DFT results

At the DFT-PBEsol level, a freestanding sheet of In2GaSe2S (uniaxially strained by -0.75% along a shortest lattice vector) shows a transverse strain in the plane of 0.207 %. According to DFT-PBEsol, a sheet of TiMoTe4 (-1% uniaxial strain along a shortest lattice vector) has a transverse strain in the plane of 0.050 %. According to DFT-PBEsol, a freestanding sheet of TiZr2S6 (-2.4% in-plane uniaxial strain perpendicular to the shortest lattice vector) has a transverse strain in the plane of 0.513 %. At the DFT-PBEsol level, a freestanding sheet of Sb4S3SeTe2 (uniaxially strained by +2% along a shortest lattice vector) shows a transverse strain in the plane of -0.564 %. At the DFT (r2SCAN) level, a freestanding sheet of Hf2ZrS2Se4 (+2.25% in-plane uniaxial strain perpendicular to the shortest lattice vector) shows a transverse strain in the plane of -0.443 %. At the DFT-PBEsol level, a freestanding sheet of SbVSe4 (+0.8% in-plane uniaxial strain perpendicular to the shortest lattice vector) shows a transverse strain in the plane of -0.504 %. According to DFT-PBE, a freestanding sheet of Y2C2IBr (-1.5% in-plane uniaxial strain perpendicular to the shortest lattice vector) has a transverse strain in the plane of 0.079 %. At the DFT-PBE level, a sheet of PTeAsSe2 (+1.5% uniaxial strain in its plane, at right angles to a shortest lattice vector) shows a transverse strain in the plane of -0.196 %. According to DFT-PBEsol, a freestanding sheet of ordered W0.5Mo0.5Se2 (uniaxially strained by +0.75% along a shortest lattice vector) has a transverse strain in the plane of -0.139 %. According to DFT-PBE, a freestanding sheet of ordered MoSe0.5Te1.5 (uniaxially strained by +0.5% along a shortest lattice vector) has a transverse strain in the plane of -0.116 %. According to DFT-PBEsol, a sheet of Ta2PdSe6 (+1.6% uniaxial strain in its plane, at right angles to a shortest lattice vector) has a transverse strain in the plane of -0.197 %. At the DFT (LDA) level, a freestanding sheet of BiNbSe4 (-0.75% in-plane uniaxial strain perpendicular to the shortest lattice vector) shows a transverse strain in the plane of 0.202 %. According to DFT-PBE, a freestanding sheet of ordered W0.5Mo0.5O3 (-2% in-plane uniaxial strain perpendicular to the shortest lattice vector) has a transverse strain in the plane of 0.489 %. At the DFT (r2SCAN) level, a sheet of TaMoSe4 (-1% uniaxial strain in its plane, at right angles to a shortest lattice vector) shows a transverse strain in the plane of 0.262 %. At the DFT-PBEsol level, a sheet of W2MoS5Se (+1% uniaxial strain along a shortest lattice vector) shows a transverse strain in the plane of -0.200 %. At the DFT-PBE level, a freestanding sheet of PtPdSe2S2 (uniaxially strained by +1.5% along a shortest lattice vector) shows a transverse strain in the plane of -0.063 %.